DFT results

Q: What does r2SCAN+rVV10 give for a surface Ru atom (bonded to 12 Ru; 2.2 Å below the surface's top heavy atom; one of 8 alike) of bare Ru(10-10)?
A: The shortest bond length Ru-Ru is 2.59 Å and the longest bond length Ru-Ru is 2.72 Å.